Calculated properties

vdW-DF3-opt1 gives K2SiP2 [Ibam] a cell volume per atom of 26.2 Å^3/atom. hybrid DFT (HSE06) gives a substitutional vanadium impurity at the Si site in chalcopyrite CdSiSb2 (sublattice concentration 1/8) (remark: doubtful: the moment doesn't fit the electron count, so bands are partly filled on this k-mesh) a theoretical largest eigenvalue gap in the neighborhood of the Fermi level of 1.033 eV, a theoretical E_LUMO − E_HOMO of 0.000 eV, a total spin moment m_s of the cell of 1.25 Bohr magnetons and a highest spin moment of any atom of 2.166 Bohr magnetons. PET-OMAD-S+D3(BJ) (machine-learned potential) predicts that PtCs2H4(100) surface [P42/mnm] (film thickness 15.2 Å) has a surface formation energy of 0.33 J m⁻². hybrid DFT (HSE06) gives a neutral Mo vacancy (3-fold site) in Ta3Mo3Al2C4 [P-3m1] (48-atom cell) an electronic DOS in a window of about ±0.4 eV centered on the Fermi energy of 0.304 states/eV per atom.